DFT results

DD-PBE0 on HSE06 geometries gives the vacancy-magnesium pair (V_{N}–Mg_{B}) in hexagonal boron nitride (at the measured lattice, charge +1, spin 1/2, about Cs symmetry, nucleus: B with 3 N at 1.44 to 1.45 Å, 3.78 Å from the atom with the most spin, mean of 2 alike) an isotropic ¹¹B hyperfine coupling a of 3.51 MHz, an axial ¹¹B hyperfine coupling b (A∥ = a + 2b) of 0.79 MHz, a quadrupole coupling eQVzz/h of ¹¹B of 3.74 MHz and a net spin on the atom (in its Voronoi cell) of 0.003 electrons.